Computed values

Formula  Space group  Functional  Remark  Result
Ge4NiPt3Y2  P-4m2  DFT (r2SCAN)  -  width of the photon-energy range with hyperbolic dispersion 0.00 eV; average imaginary part of the interband relative permittivity (800–2500 nm) 27
PdS4Sb2  P2_1/c  r2SCAN+rVV10  -  me* (17° from [001]) 0.51 m_e; me* (17° from a*) 1.0 m_e; electron effective mass along [010] 1.3 m_e
Gd2AgHg  Fm-3m  DFT (r2SCAN)  -  plasma frequency 3.09 eV; root-mean-square Fermi velocity 3.54 ×10⁵ m/s; electrical resistivity times electron MFP 20.0 ×10⁻¹⁶ Ω m²
Ti2Ta2Nb5  P-1  DFT (r2SCAN)  -  stiffness matrix element C11 217 GPa; stiffness matrix element C12 138 GPa; stiffness matrix element C13 131 GPa; stiffness matrix element C22 211 GPa; stiffness matrix element C23 145 GPa; stiffness matrix element C33 215 GPa
La3Ni4Zn4  Immm  DFT (r2SCAN)  -  real permittivity ε′ at 633 nm -7.1; imaginary dielectric function ε2(633 nm) 22
AsF6Rb2Tl  R3  DFT (r2SCAN)  -  electron mass m* in the basal (ab) plane 0.86 m_e; c-axis electron effective mass 0.98 m_e
GeK2S5Zr  Cmc2_1  hybrid DFT (HSE06)  -  calculated Eg (direct) 1.78 eV; calculated Eg (with SOC) 1.78 eV
Al2As3K3  P2_1/m  r2SCAN+rVV10 shifted to the HSE06 gap  -  calculated absorption onset relative to the band gap 0.29 eV; threshold energy for direct absorption of 10 per micrometer 2.56 eV; α_direct at λ = 589 nm 0.00 per μm; ideal solar cell efficiency η (thickness L = 0.5 μm, direct absorption) 13.7 %
HoO3Sc  Pnma  r2SCAN shifted to the HSE06 gap  4f levels left out  threshold energy for direct absorption of 1 per micrometer 6.50 eV; calculated absorption onset relative to the band gap 0.11 eV; threshold energy for direct absorption of 10 per micrometer 6.74 eV; α_direct at λ = 589 nm 0.00 per μm; ideal solar cell efficiency η (thickness L = 0.5 μm, direct absorption) 0.0 %
GeS  P42/mnm  DFT (r2SCAN)  -  average Bader volume per Ge atom 17.5 Å³; average Bader volume per S atom 24.2 Å³
B4Fr2GeO9  C2  DFT (r2SCAN)  -  conduction-band effective mass at 20° from the normal to the (001) plane 0.45 m_e; electron effective mass in a direction tilted 20 degrees from the a axis 0.50 m_e; electron effective mass along [010] 0.51 m_e
Ag3GaLa  Cm  DFT (r2SCAN)  -  La 5d orbital occupancy per atom 2.2; occupied La 5d band centre relative to EF -2.30 eV; La 4f orbital occupancy per atom 0.1; occupied La 4f band centre relative to EF -2.00 eV; Ag 4d orbital occupancy per atom 9.8; occupied Ag 4d band centre relative to EF -5.07 eV
Sr2Au2In  P4/mbm  DFT (r2SCAN)  -  ε″ (interband, 0.5 eV) 51; ε″ (interband, 0.75 eV) 30; ε″ (interband, 1 eV) 23; ε″ (interband, 1.25 eV) 16; ε″ (interband, 1.5 eV) 11; ε″ (interband, 2 eV) 13
AgRuF7  P21/c  DFT (r2SCAN)  -  stiffness matrix element C46 1.4 GPa
BeF6KSc  P2_1/m  DFT (r2SCAN)  -  distance between the nearest beryllium and fluorine atoms 1.52 angstrom; distance between the nearest scandium and fluorine atoms 2.08 angstrom; distance between the nearest potassium and fluorine atoms 2.72 angstrom
DyPPt  P-6m2  DFT (r2SCAN)  -  ε″ (interband, 3 eV) 8.4; ε″ (interband, 5 eV) 11
Mn5Si2V  R-3m  DFT (r2SCAN)  -  R(450 nm) 58 %; R(550 nm) 53 %; R(633 nm) 52 %; R(650 nm) 52 %
Ac4NiGa3O12  I4/mmm  r2SCAN+U shifted to the HSE06 gap  -  calculated absorption onset relative to the band gap 0.38 eV; threshold energy for direct absorption of 10 per micrometer 2.84 eV; α_direct at λ = 589 nm 1.7 per μm; ideal solar cell efficiency η (thickness L = 0.5 μm, direct absorption) 14.1 %
Al5Pt3Si  C2/c  DFT (r2SCAN)  -  V/N 17 Å³ per atom
AcCeIN2  P2_1/m  r2SCAN+rVV10  -  electric field gradient (EFG) Vzz at cerium nuclei 22.4 ×10²¹ V/m²; EFG asymmetry parameter η at the Ce site 0.17; electric field gradient (EFG) Vzz at actinium nuclei 25.0 ×10²¹ V/m²; EFG asymmetry parameter η at the Ac site 0.07; electric field gradient (EFG) Vzz at iodine nuclei -5.43 ×10²¹ V/m²; EFG asymmetry parameter η at the I site 0.93
La8As3SeS4  R-3m  r2SCAN+rVV10  -  stiffness matrix element C11 136 GPa; stiffness matrix element C12 41.9 GPa; stiffness matrix element C13 60.1 GPa; stiffness matrix element C33 115 GPa; stiffness matrix element C44 65.5 GPa; stiffness matrix element C14 -26.0 GPa
Cu2GaSe3  Cc  DFT (r2SCAN)  -  average Bader volume per Cu atom 14.7 Å³; average Bader volume per Ga atom 14.8 Å³; average Bader volume per Se atom 27.8 Å³
F6PuRb3  P2_1/c  r2SCAN+U  -  average Bader volume per Rb atom 27.1 Å³; average Bader volume per Pu atom 19.3 Å³; average Bader volume per F atom 19.0 Å³
Ba2MnPt3Sb4  P-4m2  r2SCAN+rVV10  -  total magnetic moment per atom 0.4 μ_B/atom
Al2NbPd3  P4/mmm  DFT (r2SCAN)  -  plasma frequency 6.34 eV; root-mean-square Fermi velocity 6.31 ×10⁵ m/s; electrical resistivity times electron MFP 8.25 ×10⁻¹⁶ Ω m²; lowest plasma frequency ωp 5.42 eV; largest principal value of ωp 6.75 eV; ρλ product along the best axis 7.10 ×10⁻¹⁶ Ω m²
Br6Na2Re  R-3  r2SCAN+rVV10  -  K0 15 GPa
AlNOSr  Pca2_1  r2SCAN shifted to the HSE06 gap  -  threshold energy for direct absorption of 1 per micrometer 4.19 eV; calculated absorption onset relative to the band gap 0.85 eV; threshold energy for direct absorption of 10 per micrometer 5.10 eV; α_direct at λ = 589 nm 0.00 per μm; ideal solar cell efficiency η (thickness L = 0.5 μm, direct absorption) 0.7 %
Ta2Nb5Ga  I4/mmm  DFT (r2SCAN)  -  unsigned quadrupole coupling constant (QCC) of Ga 4.92 MHz; frequency of the uppermost Ga NQR line 2.46 MHz
AuN3Y4  P6_3/mmc  DFT (r2SCAN)  -  Au atomic magnetic moment μ(Au) 0.10 Bohr magnetons
FeMn3  Immm  DFT (r2SCAN)  -  N_3d(EF) of Mn in states/(eV·Mn atom) 0.52; N_3d(EF) of Fe in states/(eV·Fe atom) 0.99
FeIr6Ru2  C2/m  hybrid DFT (HSE06)  -  calculated energy band gap 0.0 eV
GaHo3S6  Cmc2_1  DFT (r2SCAN)  -  K/G 2.10; P-wave velocity VP 4.60 km s⁻¹; shear-wave speed cs 2.48 km s⁻¹; average speed of sound 2.77 km s⁻¹; Debye temperature θD 292 K; minimum phonon thermal conductivity 0.67 W/mK